## Ag3ICl2Br6 (C2/m)
DFT-r2SCAN results
calculated bandgap: 0.57 eV

## sodium rhodium sulfide (NaRhS₂) (P-3m1)
mTASK results
calculated bandgap: 1.75 eV